Calculated properties

gallium zinc oxide (amorphous, 1 Ga per 2 Zn), Zn atom (neighbours O at 1.93, 2.00 and 2.01 Å; H at 1.59 Å; nearest metal Zn at 2.74 Å; 1.59 Å from the defect) at an O vacancy holding one H (charge -1; as H on metal; the missing O was bonded to 1 Ga and 3 Zn; nearest metals Ga at 1.7 Å, Zn at 1.9 Å, Zn at 2.1 Å, Zn at 2.3 Å and Ga at 3.5 Å)
functional: r2SCAN ΔSCF
remark: not checked against measurements; a learned potential made the glass; metals trap two of the electrons, and in HSE06 such forms are almost never as stable as charge +1; without the cell's charged background, about 0.2 eV higher per unit of positive charge
zinc 2p core-level binding energy minus its mean value in the film without defects: -0.10 eV

aqueous-phase reaction MoO$_{2}$(OH)-OMoO$_{2}$OH + H2C2O4 breaking the Mo-O bond (cluster model of MoO$_{3}$), plus 3 explicit H2O, etchant conc. 1 M, route beginning with attachment of the incoming group to the metal
functional: PBE0-D3(BJ)/SMD//B3LYP-D4
remark: this method missed its lab check; rough, as its top isn't a saddle; the metal has fewer neighbors than in many solids, so may react far more easily than its film; the metal may hold too few waters; ωB97M-V's barriers on metals are below measured ones; forms with a further bridge, which can be much lower, were left out
ΔG‡(25 °C, largest rise from reactants or any earlier minimum): 38.9 kJ mol⁻¹
log10 of the Eyring rate constant per bond (s⁻¹) at 25 °C and 1 M etchant: 6.0

activated complex through which TiH$_{2}$F$_{2}$ and SiH$_{4}$ exchange ligands in the gas phase to form TiH$_{3}$F and SiH$_{3}$F, via the spin-singlet route
functional: ωB97X-D3(BJ)
length of the forming Si–F bond: 1.84 Å
Mayer bond order of the incipient Si···F bond: 0.56

Co [Fm$\bar{3}$m, no. 225], P trapped at a vacancy, ferromagnetic state, P–Co coordination number 12, including the cost of creating the vacancy, P from gaseous P2
functional: RPBE
remark: not checked against measurements
solution energy without ZPE correction: -1.10 eV
dissolution energy including zero-point vibrational energy: -1.10 eV

fluorine ingress at the (111) face of molybdenum, most weakly bound F adatom at a coverage of 5.8 atoms/nm² (3 per cell), the rest remaining adsorbed, from its most stable surface site to its most stable subsurface site within 2.15 Å of the surface
functional: BEEF-vdW + harmonic transition-state theory on rescaled rev-vdW-DF2 geometries and vibrations
remark: not checked against measurements; metastable, as a structure with another adatom moved lies lower; a lower route may have been missed
log10 k (k in s⁻¹) at 200 °C: -48.5
log10 k (k in s⁻¹) at 300 °C: -37.8
log10 k (k in s⁻¹) at 400 °C: -30.4

aqueous reaction of HF$_{2}$⁻ and NH$_{4}$⁺ with Si(NH$_{2}$)(OH)$_{2}$-N(SiH$_{3}$)$_{2}$ (a model cluster for Si3N4) that breaks the Si–N bond, 1 M pre-complexed etchant, +3 explicit H2O, associative route
functional: ωB97M-V/SMD//B3LYP-D4
remark: this method missed its lab check
third-intermediate (adduct) electronic energy relative to the reactants at infinite separation: -93.8 kJ mol⁻¹
electronic energy of the fourth transition state (Si–N bond breaking) with respect to the isolated reactants: -81.6 kJ mol⁻¹
electronic energy of the product complex relative to the isolated reactants: -118.2 kJ mol⁻¹

amorphous HfO$_{2}$ slab bearing 6.7 OH per square nanometer of surface, band of the bend of OH bonded to two Hf (the 2nd highest in wavenumber of 4 such; one mode per cell) at the reacting site before the step O-H* + HfCl4 → O-HfCl3* + HCl, simulation cell of 1.2 nm²
functional: rev-vdW-DF2
remark: not checked against measurements; one small patch, and a learned potential made the glass
IR intensity per cell from the dynamic dipole normal to the surface: 17 km/mol

pristine Ir(111), C atom (bonded to 3 H and C; one of 3 alike) of intact adsorbed tBuNH2, adsorbed at an areal density of 0.98/nm²
functional: r2SCAN ΔSCF on r2SCAN+rVV10 geometries
remark: its lab check passed, but had no case like this
binding energy of the C 1s photoemission line (zero at the Fermi level, calibrated using one measured line): 284.35 eV

gaseous Co(CO)(NO)(PMe3), name: carbonyl(nitrosyl)(trimethylphosphine)cobalt
functional: G0W0@ωB97X-D3(BJ)//ωB97X-D3(BJ)
remark: not checked against measurements; spin-contaminated
electron binding energy of occupied level 7, numbered downward from the highest with degenerate levels taken together: 8.3 eV
electron binding energy of occupied level 8, numbered downward from the highest with degenerate levels taken together: 8.4 eV
electron binding energy of occupied level 9, numbered downward from the highest with degenerate levels taken together: 8.7 eV
electron binding energy of occupied level 10, numbered downward from the highest with degenerate levels taken together: 9.3 eV
electron binding energy of occupied level 11, numbered downward from the highest with degenerate levels taken together: 10.4 eV
electron binding energy of occupied level 12, numbered downward from the highest with degenerate levels taken together: 10.9 eV

Si, Zn–Te complex (Zn$_{Si}$–Te$_{Si}$), net charge +1, electron spin 1/2, roughly Cs local symmetry
functional: DD-PBE0 on HSE06 geometries
remark: probably depends on the cell's size
net spin magnetization summed over all Si sites: 0.91 electrons
net spin magnetization summed over all Te sites: 0.00 electrons
net spin magnetization summed over all Zn sites: 0.09 electrons

HfSiO$_{4}$ [I4$_{1}$/amd, no. 141], substitutional F on the O site, spin-polarized, total moment 1 μB at charge state 0 and 0 μB at charge state -1
functional: DD-r2SCAN
remark: one charge is never the lowest (negative U); such values missed their lab check
E$_{em}$ for electron capture at q = 0 (vertical, if radiative): 0.86 eV
vertical electron photoionization energy of the defect in charge state -1: 4.87 eV
vertical luminescence energy for valence-band hole capture, initial defect charge -1: 3.72 eV
vertical excitation energy from the VBM to the defect level, initial charge state 0: 7.73 eV

Ti$_{5}$Si$_{3}$ (titanium silicide) [P6$_{3}$/mcm, no. 193], vacancy–N complex (V$_{Ti}$–N$_{i}$), vacancy on the 6g Ti site, in a hole beside the vacant site
functional: LAK + defect scattering theory
remark: not checked against measurements; only the initial slope, as a whole at.% may add far less; probably only metastable against splitting into two defects
Δρ$_{0}$,avg/c in the dilute limit: 89.0 μΩ cm per at.%

gaseous TeMe(NCO), name: (isocyanato)(methyl)tellurium
functional: binary-encounter-Bethe (BEB) theory on G0W0 levels//ωB97X-D3(BJ)
remark: not checked against measurements
Maxwellian-averaged ionization rate coefficient at an electron temperature of 2 eV: 6.2e-16 m³/s
Maxwellian-averaged ionization rate coefficient at an electron temperature of 3 eV: 3.9e-15 m³/s
Maxwellian-averaged ionization rate coefficient at an electron temperature of 5 eV: 2.1e-14 m³/s
Maxwellian-averaged ionization rate coefficient at an electron temperature of 10 eV: 9.7e-14 m³/s

Pca2₁ Hf$_{0.5}$Zr$_{0.5}$O$_{2}$:N (3.12% anion-site substitution, 1.56% of O sites vacant for charge compensation), (001) film, -2% biaxial strain, Hf$_{16}$Zr$_{16}$O$_{61}$N$_{2}$ SQS cell, homogeneous polarization switching with polar and spacer layers interchanged
functional: r2SCAN+rVV10
volume per cation at the transition state: 32.70 Å3
theoretical bandgap (at the transition state): 3.51 eV

wurtzite AlN [P63mc], Ag on Al's site, net spin 3 μB at charge +1 and 2 μB at charge 0
functional: r²SCAN
remark: this method missed its lab check
charge-state transition level (1+/0) referenced to the VBM: 0.59 eV
charge-state transition level (1+/0) under the CBM: 4.31 eV

amorphous C$_{96}$H$_{54}$ (a-C:H, [H] = 36 at.%), reaction C=C + HCl → C(Cl)-CH of one molecule with one C=C bond, at one 1.34 Å bond picked for a low transition state, with the attacked C bonded to 3 C, and the double bond's other C to 1 H and 2 C at angles of 119° and 126° to the bond
functional: PBE0-D3(BJ) on r2SCAN+rVV10 geometries
remark: the same calculation in r2SCAN+rVV10 missed its lab check on reaction energies; the glass is a bond-switching model
E(product) − E(empty glass) − E(free molecule): -0.51 eV

cubic ZnS, substitutional Re on the Zn site
functional: r2SCAN with HSE06 band edges
remark: a further charge may be stable; a charge may not be stable
highest stable charge q: 3 e

Au [Fm$\bar{3}$m, no. 225], interstitial He at the 1/2⟨110⟩ 60° dislocation, Burgers vector b = 1/2⟨110⟩, ξ = ⟨110⟩, glide on (111), linear defect density of 1 per 8.7 Å
functional: GGA-PBEsol
distance between He and its closest neighboring atom in the bulk: 2.14 Å
Löwdin charge of He in the bulk: 0.04 e

Zn:ZrO$_{2}$ in the antipolar Pbca phase, 3.12 cation% Zn, with compensating V_O on 1.56% of O sites, epitaxially strained to the (001) plane of the polar phase at 0% biaxial strain, in its own lowest-energy orientation, single Zr$_{31}$ZnO$_{63}$ SQS
functional: r²SCAN
remark: not checked against measurements
theoretical bandgap (counting any defect levels): 4.02 eV

t-ZrO$_{2}$:Eu (P42/nmc) with 6.25% Eu on the cation sublattice and 1.56% charge-compensating V_O on the O sublattice, relaxed lattice parameters and positions (zero stress), one Zr$_{30}$Eu$_{2}$O$_{63}$ SQS, no configurational averaging
functional: r2SCAN+rVV10
remark: not checked against measurements
Hill bulk modulus, B$_{H}$: 193 GPa
modulus of rigidity (Hill average): 76 GPa

Cu(CF3C(O)CC(CF3)O)(vtms) adsorbed on Al/Cu-terminated θ-CuAl2(101), vtms: vinyltrimethylsilane, SiC5H12
functional: r2SCAN+rVV10//rev-vdW-DF2
remark: the same calculation in rev-vdW-DF2 missed its lab check; a bond is so stretched that an adsorbate may be little more than its pieces
formation energy with respect to solid Cu and gas-phase CH$_{4}$, SiH$_{4}$, H$_{2}$O, HF and H$_{2}$: 11.99 eV

near-interface oxygen vacancy in a-La$_{2}$O$_{3}$/a-SiO$_{2}$, 1.6 Å into the a-SiO$_{2}$ from interface 1
functional: TASK
remark: one site in one model; a metastable level in HSE06; a nearby site is lower; a lower state of another sort isn't counted; the same calculation in HSE06 missed its lab check
thermodynamic transition level ε(+1/0) relative to the valence band maximum of amorphous La$_{2}$O$_{3}$: 0.32 eV

reaction CHCHCC* → C$_{2}$H$_{2}$* + C2* on Al/Cu-terminated η2-CuAl(001) (axes b < c < a)
functional: rev-vdW-DF2
carbon–carbon distance in the transition structure (bond being broken): 2.10 Å
modulus of the imaginary harmonic frequency of the transition structure on a rigid slab: 317 cm^-1
net Bader charge of the adsorbate at the transition state: -3.01 e
ΔZPE‡ (forward): -0.08 eV

(100) surface of Si$_{0.5}$Ge$_{0.5}$ in the 2×1 reconstruction with one Cl at each end of every dimer, etch step (*Si)2SiCl2 + Cl2(g) → (*Si)SiCl3 + *SiCl (Cl2 breaking the Si-Si back bond; once the site has reacted with 1 Cl2), reactant geometry at Si: r(Si–Cl) = 2.04, 2.06 Å and r(Si–Si) = 2.33, 2.33 Å, scissile bond 2.33 Å, A$_{cell}$ = 1.22 nm²
functional: r2SCAN+rVV10
remark: includes the strain of a crowded layer; its k-points omit Γ, so the gap may be too wide; one random arrangement of the alloy
theoretical band gap of the thin slab before the reaction step, including surface states: 1.43 eV
theoretical band gap of the thin slab at the transition state, including surface states: 0.75 eV
theoretical electronic band gap of the product-adsorbed thin slab, with surface states included: 1.63 eV

Pd in place of one Rh atom 1.8 Å below the Rh(100) surface
functional: BEEF-vdW on rescaled rev-vdW-DF2 geometries
remark: the same calculation in rev-vdW-DF2 missed its lab check on pure metals
substitution energy of Pd for Rh relative to bulk Pd and bulk Rh: 0.37 eV
segregation energy E$_{seg}$ with respect to the same type of site at a depth of 3.7 Å (negative if this site is favoured): 0.07 eV

amorphous Ga$_{2}$O$_{3}$ (a-Ga$_{2}$O$_{3}$), O atom (bonded to 3 Ga; 2.68 Å from the defect) at an O vacancy holding two H (charge 0; as two H on metals; the missing O was bonded to 3 Ga; nearest metals Ga at 1.8 Å, Ga at 1.9 Å, Ga at 2.0 Å, Ga at 2.8 Å and Ga at 3.2 Å)
functional: LAK on r2SCAN geometries
remark: such values missed their lab check; a learned potential made the glass
nuclear quadrupole coupling constant C_Q of ¹⁷O: 4.26 MHz

indium zinc oxide (amorphous, 1 In per 2 Zn), In atom (bonded to 5 O; 3.26 Å from the defect) at an O vacancy (charge 0; the missing O was bonded to 1 In and 3 Zn; nearest metals Zn at 1.6 Å, In at 1.6 Å, Zn at 2.2 Å, Zn at 2.8 Å and In at 3.3 Å)
functional: LAK on r2SCAN geometries
remark: such values missed their lab check, which had only other elements; a learned potential made the glass; it may ionize in a larger cell; the sign means little, as η is near 1
C_Q (e²qQ/h) of ¹¹⁵In: -262 MHz

Ge/Sn co-doped tetragonal ZrO$_{2}$ (P42/nmc) with 6.25% Ge and 6.25% Sn on the cation sites, relaxed lattice parameters and positions (zero stress), one Zr$_{28}$Ge$_{2}$Sn$_{2}$O$_{64}$ SQS, no configurational averaging
functional: r²SCAN
remark: the same calculation in r2SCAN+rVV10 missed its lab check
total energy difference with respect to the polar Pca2_1 polymorph: -18.3 meV per formula unit

wurtzite AlN with Sr on 12.5% of the cation sites and Sn on 12.5% of the cation sites, stress-free, one quasi-random Al36Sr6Sn6N48 cell, lowest unconstrained path found for polarization reversal in 48 formula units
functional: DFT-LDA
remark: not checked against measurements
energy barrier for polarization reversal: 71.4 meV per formula unit

Aurivillius-phase SrBi$_{2}$Ta$_{2}$O$_{9}$ [Cmc2$_{1}$, no. 36], substitutional Ru on the Bi site
functional: r2SCAN with HSE06 band edges
remark: less sure for a partly filled d or f shell; a charge may not be stable; the host's gap is unsure
charge-state transition level (4+/3+) referenced to the VBM: 1.16 eV
charge-state transition level (4+/3+) under the CBM: 2.61 eV
charge-state transition level (3+/2+) referenced to the VBM: 1.35 eV
charge-state transition level (3+/2+) under the CBM: 2.42 eV

alpha-Al2O3 [R-3c], Zr on Al's site, net spin 1 μB at charge 0 and 2 μB at charge -1
functional: r²SCAN
remark: such barriers missed their lab check, and real ones can be far lower
classical electron capture barrier at charge 0 from the configuration coordinate diagram: 0.06 eV

surface Al–CH$_{3}$CH(CH$_{2}$)CH$_{3}$ bond scission, Al(CH$_{3}$CH(CH$_{2}$)CH$_{3}$)2(CH$_{2}$CHCH$_{2}$)* → Al(CH$_{3}$CH(CH$_{2}$)CH$_{3}$)(CH$_{2}$CHCH$_{2}$)* + CH$_{3}$CH(CH$_{2}$)CH$_{3}$*, on the Al-terminated (100) surface of NiAl
functional: rev-vdW-DF2
remark: this method missed its lab check
forward barrier E$_{a}$,fwd, referenced to the adsorbed reactant: 0.43 eV
apparent activation energy relative to the gas-phase reactant: -2.62 eV